Simulation summary

(OH + H)/Si0.5Ge0.5(100) (Si–OH and Ge–H on each dimer, alternate sides of the row), C atom (in C5H2F6O2; bonded to 3 F and C; one of 2 alike) of reacted hexafluoroacetylacetone (enol) (inserted into a surface Ge-Si bond), coverage 0.82 × 10¹⁴ cm⁻² by r²SCAN+rVV10 (remark: one random arrangement of the alloy; other products may be lower) → shortest bond length C-F 1.34 Å, longest bond length C-F 1.35 Å, bond length C-C 1.51 Å, height above the adsorbate-free surface's top heavy atom 2.5 Å